Formula; Theory; Remark; Result
N diffusion along the Σ5 (310)[001] symmetric tilt grain boundary in fcc Ir; DFT-PBEsol; the same calculation in r2SCAN missed its lab check; "interstitial N migration energy along [001] 0.88 eV; interstitial N migration energy along [13̄0] 0.99 eV"
diffusion of N along the (112̄4)[11̄00] symmetric tilt GB in hcp Ru; DFT (r2SCAN); this method missed its lab check; "interstitial N migration energy along [11̄00] 1.63 eV; interstitial N migration energy along [224̄3̄] 1.33 eV"
N diffusion along the Σ3(111)[11̄0] symmetric tilt GB in bcc W; DFT-PBEsol; the same calculation in r2SCAN missed its lab check; "interstitial N migration energy along [11̄0] 2.48 eV; interstitial N migration energy along [112̄] 2.48 eV"